With rev-vdW-DF2, we obtain for NH$_2$* on Rh(211) at an acac precoverage of 1.7 nm⁻² (1.78 nm² cell, acac: acetylacetonate) a shortest bond from adsorbate N to surface Rh of 2.05 Å and a N-H bond length within the adsorbate of 1.02 Å.